First-principles data

According to DFT (LDA), a neutral O vacancy (site 2 of 3) in Mn4SnO8 (C2/m) (26-atom cell) (remark: not the ground state; doubtful: the cell, or its vacuum, may be too small for this result) has a theoretical gap between filled and empty levels of 0.042 eV.